Simulation summary

r²SCAN+rVV10 run on wurtzite Al0.75Sc0.25N with Zr on 12.5% of the cation sites and compensating vacancies on 4.17% of the cation sites, stress-free, one quasi-random Al28Sc12Zr6N48 cell, uniform polarization reversal through the layered hexagonal structure finished: mean displacement of the anion sublattice relative to the cation sublattice = 0.868 angstrom, effective charge per anion over the polarization reversal path = -3.04 e
r²SCAN+rVV10 run on polar Pca2₁ phase of ZrO2 with 3.12 cat.% Ca and compensating vacancies on 1.56% of O sites, (111) film, +1% biaxial strain, Zr31CaO63 SQS cell, homogeneous polarization switching with polar and spacer layers interchanged finished: mean displacement of the anion sublattice relative to the cation sublattice = 0.521 angstrom, effective charge per anion over the polarization reversal path = -1.97 e
r²SCAN+rVV10 run on polar Pca2₁ phase of ZrO2 with 3.12 cat.% Sr and compensating vacancies on 1.56% of O sites, (001) film, +2% biaxial strain, Zr31SrO63 SQS cell, homogeneous polarization switching with polar and spacer layers interchanged finished: mean displacement of the anion sublattice relative to the cation sublattice = 0.486 angstrom, effective charge per anion over the polarization reversal path = -1.89 e
r²SCAN+rVV10 run on polar orthorhombic ZrO2 (space group Pca2_1) with compensating V_O on 1.56% of O sites and Y on 6.25% of cation sites, the dopants filling adjacent cation planes normal to the b axis in turn, zero stress, Zr30Y2O63 supercell, homogeneous switching with the polar and spacer layers exchanging roles finished: mean displacement of the anion sublattice relative to the cation sublattice = 0.530 angstrom, effective charge per anion over the polarization reversal path = -1.97 e
r²SCAN+rVV10 run on polar Pca2₁ phase of Hf0.5Zr0.5O2 with 3.12 cat.% Zn and compensating vacancies on 1.56% of O sites, stress-free boundary conditions, one quasirandom Zr16Hf15ZnO63 simulation cell, whole-cell polarization switching that swaps polar and spacer layers finished: mean displacement of the anion sublattice relative to the cation sublattice = 0.547 angstrom, effective charge per anion over the polarization reversal path = -1.96 e
r²SCAN+rVV10 run on Ce-doped polar orthorhombic (Pca2_1) HfO2 with Ce on 12.5% of cation sites, the dopants filling adjacent cation planes normal to the polar phase's c axis in turn, Hf28Ce4O64 cell at zero stress, coherent polarization reversal along the Pbcm pathway, O ions moving across the cation planes finished: mean displacement of the anion sublattice relative to the cation sublattice = 0.741 angstrom, effective charge per anion over the polarization reversal path = -2.05 e
r²SCAN+rVV10 run on polar orthorhombic (Pca21) ZrO2 with Ge on 12.5% of the cation sites, with the dopants clustered on neighbouring sites, stress-free, Zr28Ge4O64 cell, uniform polarization reversal with the polar and spacer layers swapping roles finished: mean displacement of the anion sublattice relative to the cation sublattice = 0.385 angstrom, effective charge per anion over the polarization reversal path = -1.93 e
r²SCAN+rVV10 run on Gd,Ta-codoped polar orthorhombic Hf0.5Zr0.5O2 (Pca2₁) with 6.25% Gd and 6.25% Ta on the cation sites, zero stress, one Hf14Zr14Gd2Ta2O64 SQS supercell, coherent switching, oxygen moving across the cation planes, Pbcm pathway finished: mean displacement of the anion sublattice relative to the cation sublattice = 0.696 angstrom, effective charge per anion over the polarization reversal path = -2.03 e
r²SCAN+rVV10 run on polar Pca2₁ phase of ZrO2 with 6.25 cat.% Gd and compensating vacancies on 1.56% of O sites, (111) film, +1% biaxial strain, Zr30Gd2O63 SQS cell, homogeneous polarization switching with polar and spacer layers interchanged finished: mean displacement of the anion sublattice relative to the cation sublattice = 0.499 angstrom, effective charge per anion over the polarization reversal path = -1.99 e
r²SCAN+rVV10 run on polar orthorhombic (Pca21) HfO2 with Lu on 6.25% of the cation sites and Ta on 6.25% of the cation sites, stress-free, one quasi-random Hf28Lu2Ta2O64 cell, uniform polarization reversal with the polar and spacer layers swapping roles finished: mean displacement of the anion sublattice relative to the cation sublattice = 0.573 angstrom, effective charge per anion over the polarization reversal path = -1.95 e
r²SCAN+rVV10 run on wz-AlN with a cation-site In concentration of 8.33%, ε = -1% (biaxial), (0001) film, Al44In4N48 SQS supercell, collective wurtzite-to-wurtzite inversion via the layered-hexagonal geometry finished: mean displacement of the anion sublattice relative to the cation sublattice = 1.232 angstrom, effective charge per anion over the polarization reversal path = -2.95 e
r²SCAN+rVV10 run on Pca2_1 ZrO2:Ta with 12.5% Ta and 3.12% charge-compensating vacancies, both on the cation sublattice, cell relaxed to zero stress, single Zr27Ta4O64 SQS, all units switched together via the tetragonal structure finished: mean displacement of the anion sublattice relative to the cation sublattice = 0.588 angstrom, effective charge per anion over the polarization reversal path = -1.96 e
r²SCAN+rVV10 run on polar orthorhombic (Pca21) ZrO2 with V on 12.5% of the cation sites and compensating vacancies on 3.12% of the cation sites, stress-free, one quasi-random Zr27V4O64 cell, uniform polarization reversal with oxygen crossing the cation planes, through Pbcm finished: mean displacement of the anion sublattice relative to the cation sublattice = 0.832 angstrom, effective charge per anion over the polarization reversal path = -2.03 e
r²SCAN+rVV10 run on polar Pca2₁ phase of HfO2 with 3.12 cat.% Ba and compensating vacancies on 1.56% of O sites, (111) film with ε_xx = ε_yy = +2% in the film plane, one Hf31BaO63 SQS supercell, all polar units switched together via the tetragonal phase (remark: the tetragonal structure is no minimum here, so the path may pass by others) finished: mean displacement of the anion sublattice relative to the cation sublattice = 0.478 angstrom, effective charge per anion over the polarization reversal path = -1.94 e
r²SCAN+rVV10 run on polar Pca2₁ phase of Hf0.5Zr0.5O2 with 6.25 cat.% Sc and compensating vacancies on 1.56% of O sites, (111) film, -1% biaxial strain, Hf15Zr15Sc2O63 SQS cell, homogeneous polarization switching with polar and spacer layers interchanged finished: mean displacement of the anion sublattice relative to the cation sublattice = 0.564 angstrom, effective charge per anion over the polarization reversal path = -1.96 e
r²SCAN+rVV10 run on wz-Zn0.67Mg0.33O with a cation-site Be concentration of 16.7%, zero stress, one Zn24Mg16Be8O48 SQS supercell, coherent switching path through the planar layered-hexagonal structure finished: mean displacement of the anion sublattice relative to the cation sublattice = 1.160 angstrom, effective charge per anion over the polarization reversal path = -2.00 e
r²SCAN+rVV10 run on polar orthorhombic (Pca21) HfO2 with Ca on 3.12% of the cation sites and compensating vacancies on 1.56% of the O sites, stress-free, one quasi-random Hf31CaO63 cell, uniform polarization reversal with oxygen crossing the cation planes, through Pbcm finished: mean displacement of the anion sublattice relative to the cation sublattice = 0.692 angstrom, effective charge per anion over the polarization reversal path = -2.02 e
r²SCAN+rVV10 run on polar Pca2₁ phase of HfO2 with 3.12 cat.% Ca and compensating vacancies on 1.56% of O sites, (001) film, +3% biaxial strain, Hf31CaO63 SQS cell, homogeneous polarization switching with polar and spacer layers interchanged finished: mean displacement of the anion sublattice relative to the cation sublattice = 0.458 angstrom, effective charge per anion over the polarization reversal path = -1.82 e
r²SCAN+rVV10 run on Ca,Ta-codoped polar orthorhombic ZrO2 (Pca2₁) with 3.12% Ca and 6.25% Ta on the cation sites, stress-free boundary conditions, one quasirandom Zr29Ta2CaO64 simulation cell, whole-cell polarization switching that swaps polar and spacer layers finished: mean displacement of the anion sublattice relative to the cation sublattice = 0.575 angstrom, effective charge per anion over the polarization reversal path = -1.97 e
r²SCAN+rVV10 run on Pca2₁ HfO2 with 9.38% Ti on the cation sites, cell relaxed to zero stress, single Hf29Ti3O64 SQS, all units switched together via the tetragonal structure (remark: the tetragonal structure is distorted) finished: mean displacement of the anion sublattice relative to the cation sublattice = 0.558 angstrom, effective charge per anion over the polarization reversal path = -1.95 e
r²SCAN+rVV10 run on polar orthorhombic (Pca21) Hf0.5Zr0.5O2 with Gd on 6.25% of the cation sites and compensating vacancies on 1.56% of the O sites, (111) film at 0% biaxial strain, one quasi-random Hf15Zr15Gd2O63 cell, uniform polarization reversal with oxygen crossing the cation planes, through Pbcm finished: mean displacement of the anion sublattice relative to the cation sublattice = 0.702 angstrom, effective charge per anion over the polarization reversal path = -2.02 e
r²SCAN+rVV10 run on Lu,Nb-codoped polar orthorhombic HfO2 (Pca2₁) with 3.12% Lu and 3.12% Nb on the cation sites, zero stress, one Hf30LuNbO64 SQS supercell, coherent switching, oxygen moving across the cation planes, Pbcm pathway finished: mean displacement of the anion sublattice relative to the cation sublattice = 0.690 angstrom, effective charge per anion over the polarization reversal path = -2.04 e
r²SCAN+rVV10 run on polar orthorhombic (Pca21) Hf0.5Zr0.5O2 with Al on 3.12% of the cation sites and F on 1.56% of the anion sites, zero stress, one Zr16Hf15AlO63F SQS supercell, coherent switching, oxygen moving across the cation planes, Pbcm pathway finished: mean displacement of the anion sublattice relative to the cation sublattice = 0.725 angstrom, effective charge per anion over the polarization reversal path = -2.00 e
r²SCAN+rVV10 run on polar orthorhombic (Pca21) Hf0.5Zr0.5O2 with Y on 3.12% of the cation sites, Gd on 3.12% of the cation sites and compensating vacancies on 1.56% of the O sites, stress-free, one quasi-random Hf15Zr15YGdO63 cell, uniform polarization reversal through the tetragonal structure finished: mean displacement of the anion sublattice relative to the cation sublattice = 0.535 angstrom, effective charge per anion over the polarization reversal path = -1.96 e